formula, symmetry, case, functional, total energy per atom referenced to zero strain [meV/atom], mean in-plane stress σ_∥ (positive = tensile) [GPa]
Ga4AlP2As3, "R3m, no. 160", -1.5% (0001) biaxial strain, SevenNet-l3i5 (machine-learned potential), 4.656, -2.274
Cs2AuAs, "Cmcm, no. 63", -1.5% (001) biaxial strain, PET-MAD-S 1.6 (machine-learned potential), 1.959, -0.534
Rb2LiIrBr6, P-3m1, +2.4% biaxial strain in the (11-20) plane, r2SCAN+SOC, 2.762, 0.568
In5As2Sb3, "Imm2, no. 44", -4.5% biaxial (001) strain at constant perpendicular cell length, PET-OMat-S (machine-learned potential), 42.65, -5.035